The point defect Se(O) in ZnO (zinc oxide) (charge +2) was studied in r²SCAN (remark: such values missed their lab check, which had only other elements), where its initial-state chemical shift of the zinc 2p binding energy for one atom 2.4 Å from the centre of the defect, referenced to the perfect lattice equals 1.42 eV, its mean initial-state Zn 2p binding energy shift of 2 atoms at 2.5 Å from the defect centre, relative to the pristine crystal equals 1.54 eV, its initial-state chemical shift of the zinc 2p binding energy for one atom 2.6 Å from the centre of the defect, referenced to the perfect lattice equals 1.61 eV, its initial-state chemical shift of the zinc 2p binding energy for one atom 3.3 Å from the centre of the defect, referenced to the perfect lattice equals 1.11 eV, its initial-state chemical shift of the zinc 2p binding energy for one atom 3.4 Å from the centre of the defect, referenced to the perfect lattice equals 1.11 eV and its initial-state chemical shift of the zinc 2p binding energy for one atom 5.0 Å from the centre of the defect, referenced to the perfect lattice equals 1.68 eV.